DFT results

compound	system	method	remark	Fermi level, counted upwards from the conduction band minimum, at which the ion takes two electrons and parts into a neutral O vacancy and a distant ion (charge +1) [eV]
substitutional Cl on the O site in amorphous Ga-Zn-O (Ga:Zn = 1:2)	where the host O had one 1.85 Å bond to Ga and three bonds to Zn of 1.97, 2.02 and 2.12 Å	HISS	a learned potential made the glass; not checked against measurements; one site in one model	-0.35
chlorine incorporated in place of oxygen in an amorphous oxide of In, Ga and Zn in the atomic ratio 2:1:2	averaged over sites	HISS	a learned potential made the glass; not checked against measurements; some of the neutral vacancies are shallow in r2SCAN, and may ionise in a larger cell	0.27